Calculated properties

Compound  Symmetry  Case  Method  max. long-lived d moment (PM state) [Bohr magnetons]  max. instantaneous d moment [Bohr magnetons]
rhombohedral MnFeIrAl  #160  iridium-site zinc (ZnIr), 1 of 8 replaced  PBEsol+DMFT  3.069  3.332
rhombohedral CsCrTe₂  #160  neutral interstitial fluorine atom (Fᵢ), supercell of 28 atoms  PBEsol+DMFT  3.555  3.740